Computed values

AuI(001)/ferroelectric orthorhombic ZrO2(110) junction by r2SCAN+rVV10 -> work of separation 0.377 J/m2, minimum distance across the interface d_min 2.99 Å, dipole-induced potential shift at the interface -0.246 eV
Pd(100)/SrO(100) junction by r2SCAN+rVV10 -> minimum distance across the interface d_min 2.32 Å, dipole-induced potential shift at the interface 2.71 eV
CaSi–InP(100) interface by DFT-r2SCAN -> interfacial energy -0.463 J/m2
YGa2(10-11)/MgGeAs2(110) junction by r2SCAN+rVV10 -> minimum distance across the interface d_min 2.45 Å, dipole-induced potential shift at the interface -0.158 eV
Im-3m Li(110) on P63mc AlN(11-20), fit 2 by r2SCAN+rVV10 -> minimum distance across the interface d_min 1.92 Å, dipole-induced potential shift at the interface -0.423 eV
LaPd3(110)/TiB2(10-11) junction by r2SCAN+rVV10 -> work of separation 3.29 J/m2, minimum distance across the interface d_min 2.12 Å, contact potential difference (CPD) -0.396 eV
PbTi3O7(100) on Ta3N5(001) by r2SCAN+rVV10 with HSE06 band edges -> VBO (PbTi3O7 relative to Ta3N5) -1.85 eV, CBO (PbTi3O7 relative to Ta3N5) -0.797 eV
Zr3Sc deposited on amorphous SiO2 by r2SCAN with HSE06 band edges (remark: a learned potential made the glass; doubtful) -> hole injection barrier 5.64 eV
AlInAs2(100) [zincblende (110)] contacted by Al(110), coincidence cell 3 by r2SCAN+rVV10 with HSE06 band edges (remark: this method failed a lab check: a barrier's change between two metals on one substrate) -> electron injection barrier 0.603 eV, hole injection barrier 0.795 eV
RbYS2(10-14)/InP(110) junction by r2SCAN+rVV10 -> work of separation 0.623 J/m2, minimum distance across the interface d_min 2.62 Å, dipole-induced potential shift at the interface -1.41 eV
SrMg(110)/Ca4P2O(001) junction by r2SCAN+rVV10 (remark: this method failed a lab check: work of separation) -> work of separation 0.698 J/m2
AgScSe2(0001) on trigonal La2O3(0001) by r2SCAN+rVV10 with HSE06 band edges -> VBO (AgScSe2 relative to La2O3) 2.31 eV, CBO (AgScSe2 relative to La2O3) -1.62 eV
RuAl(110) on a Mg-ended cubic perovskite-structured KMgF3(001) substrate by r2SCAN+rVV10 with HSE06 band edges -> electron injection barrier 4.55 eV
C14 Be2V (21-30) (space group P63/mmc) by DFT-r2SCAN -> work function Φ 4.26 eV
Cu2CdSnTe4(103)/CrN(100) junction by r2SCAN+rVV10 -> work of separation 0.741 J/m2, minimum distance across the interface d_min 2.69 Å, dipole-induced potential shift at the interface 0.830 eV
Ba2ZnN2(110)/TiO2(110) [P42/mnm] junction by r2SCAN+rVV10 -> work of separation 0.841 J/m2, minimum distance across the interface d_min 2.85 Å, dipole-induced potential shift at the interface -2.21 eV
K0.5Ag0.5TaO3/La0.5Bi0.5Ga0.75Sc0.25O3 heterojunction on AgNbO3(001) by a dielectric-dependent hybrid + spin-orbit coupling -> VBO (K0.5Ag0.5TaO3 relative to La0.5Bi0.5Ga0.75Sc0.25O3) -0.513 eV, calculated Eg(K0.5Ag0.5TaO3) 3.59 eV, calculated Eg(La0.5Bi0.5Ga0.75Sc0.25O3) 3.96 eV
I4/mmm In(110) on Pm-3m ErMg(110), fit 4 by r2SCAN+rVV10 -> work of separation 1.98 J/m2, minimum distance across the interface d_min 2.99 Å, contact potential difference (CPD) 0.258 eV
MgAu(100)/CoSi(100) junction by r2SCAN+rVV10 -> work of separation 2.34 J/m2, minimum distance across the interface d_min 2.37 Å, contact potential difference (CPD) 0.194 eV
Li3N(10-10) on NaInSe2(01-12) by r2SCAN+rVV10 with HSE06 band edges -> VBO (Li3N relative to NaInSe2) 1.15 eV, CBO (Li3N relative to NaInSe2) 1.38 eV
CdBr2 on ZrS3 by r2SCAN+rVV10 -> binding energy per unit area 12.2 meV Å⁻², interface spacing 3.44 Å, interface dipole (ID) -0.0200 eV
Ru3Ba deposited on amorphous Al2O3 by DFT-r2SCAN (remark: a learned potential made the glass) -> vacuum work function of the separated metal slab 2.24 eV, work of separation with slabs frozen at the interface geometry 1.33 J/m2
TiRe(111)/Cr2AlC(0001) junction by r2SCAN+rVV10 -> work of separation 5.07 J/m2, minimum distance across the interface d_min 2.36 Å, contact potential difference (CPD) -0.298 eV
Pm-3m HoTl(100) on Fm-3m MgO(100) by r2SCAN+rVV10 (remark: this method failed a lab check: work of separation) -> work of separation 0.966 J/m2
TaAs(103)/monoclinic Al2O3(100) junction by r2SCAN+rVV10 -> minimum distance across the interface d_min 3.00 Å, dipole-induced potential shift at the interface 0.157 eV
hexagonal GaN(10-10)/RuAs2(001) junction, coincidence cell 2 by r2SCAN+rVV10 -> work of separation 2.12 J/m2, minimum distance across the interface d_min 1.98 Å, dipole-induced potential shift at the interface -0.254 eV
Sc3MnC4 (space group Immm) by DFT-r2SCAN -> atomic volume 11.4 Å3/atom
MgAu(111)/Ru(0001) junction by r2SCAN+rVV10 -> work of separation 2.89 J/m2, minimum distance across the interface d_min 2.74 Å, contact potential difference (CPD) -0.811 eV
R3m InSe(0001) on R-3m CuAlO2(01-12) by r2SCAN+rVV10 with HSE06 band edges -> VBO (InSe relative to CuAlO2) 0.278 eV, CBO (InSe relative to CuAlO2) -2.10 eV
β-(In0.125Ga0.875)2O3/β-Al0.5In0.5GaO3 heterojunction on β-Al0.5In0.5GaO3(−201) by a dielectric-dependent hybrid + spin-orbit coupling -> CBO (β-Al0.5In0.5GaO3 relative to β-(In0.125Ga0.875)2O3) 0.233 eV, calculated Eg(β-(In0.125Ga0.875)2O3) 4.68 eV, calculated Eg(β-Al0.5In0.5GaO3) 4.69 eV
P4/mmm NbIr(100) on Fm-3m TiN(100), fit 2 by r2SCAN+rVV10 -> work of separation 3.34 J/m2, minimum distance across the interface d_min 2.03 Å, contact potential difference (CPD) 1.79 eV
Ba2Zn3As2O2 (space group I4/mmm), (103) surface by DFT-r2SCAN -> surface energy γ 0.67 J/m2